Within DFT-PBEsol, AuIrCa in Imma is found to have a density of states within about 0.2 eV of the Fermi level of 0.760 states/eV per atom, a shear modulus (Hill average) of 54.67 GPa, a Young's modulus (Hill average) of 144.8 GPa, a Drude plasma energy (mean over directions) of 3.524 eV, a resistivity times mean free path, ρλ (mean over directions) of 14.72 10⁻¹⁶ Ω m² and a Poisson's ratio (Hill average) of 0.324.
MoNbGe2Si2 in Amm2 was studied in r2SCAN+SOC, where its density of states within about 0.2 eV of the Fermi level equals 0.286 states/eV per atom.
Within optB88-vdW, SrHgIn2Ge in I4mm (remark: doubtful) is found to have a density of states within about 0.2 eV of the Fermi level of 0.310 states/eV per atom.
Within rVV10, SrSiSn3 in Fmm2 (in the SrAlSn3 lattice) (remark: doubtful) is found to have a density of states within about 0.2 eV of the Fermi level of 0.406 states/eV per atom.
TiSe in P63/mmc (+0.5% uniaxial strain along [0001]) was studied in DFT (r2SCAN), where its density of states within about 0.2 eV of the Fermi level equals 0.606 states/eV per atom, its mean Fermi velocity equals 2.418 10⁵ m/s, its energy relative to the unstrained cell equals 0.198 meV/atom and its uniaxial stress, positive in tension equals 0.940 GPa.
Within r2SCAN+SOC, Al2Cu in C2/c is found to have a density of states within about 0.2 eV of the Fermi level of 0.320 states/eV per atom.
Within r2SCAN+SOC, CsCl-type HfCo (remark: not the ground state) is found to have a density of states within about 0.2 eV of the Fermi level of 0.393 states/eV per atom, a largest spin moment on one atom of 1.428 μB and a largest orbital moment on one atom, in size of 0.063 μB.
Within OFR2, gallium selenide in Fm-3m is found to have a density of states within about 0.2 eV of the Fermi level of 0.410 states/eV per atom and a mean Fermi velocity of 9.781 10⁵ m/s.
Y3AsTe2 in P-3m1 (-0.75% equibiaxial strain in (0001)) was studied in LDA (VWN), where its density of states within about 0.2 eV of the Fermi level equals 0.486 states/eV per atom.
GaGe in P4/nmm (on the lattice of SnGe) was studied in optB88-vdW (remark: doubtful), where its density of states within about 0.2 eV of the Fermi level equals 0.459 states/eV per atom and its mean Fermi velocity equals 9.144 10⁵ m/s.
Within rVV10, Ag7Sn in Fm-3m is found to have a density of states within about 0.2 eV of the Fermi level of 0.264 states/eV per atom.
Within hybrid DFT (HSE06), Al5PtNi4 in P4/mmm is found to have a density of states within about 0.2 eV of the Fermi level of 0.299 states/eV per atom.
NiZnGe in Imma was studied in DFT (r2SCAN), where its density of states within about 0.2 eV of the Fermi level equals 0.499 states/eV per atom.
IrMo in Amm2 was studied in vdW-DF-cx, where its density of states within about 0.2 eV of the Fermi level equals 0.759 states/eV per atom.
Within DFT-PBEsol, RhSrO3 in Imma is found to have a density of states within about 0.2 eV of the Fermi level of 0.726 states/eV per atom, a spin polarisation near the Fermi level of -28.87 % and a largest spin moment on one atom of 0.449 μB.
AlMo in Pmma (in the MoPt lattice) was studied in DFT-PBEsol, where its density of states within about 0.2 eV of the Fermi level equals 0.570 states/eV per atom, its mean Fermi velocity equals 5.391 10⁵ m/s, its Drude plasma energy (mean over directions) equals 5.924 eV and its resistivity times mean free path, ρλ (mean over directions) equals 8.692 10⁻¹⁶ Ω m².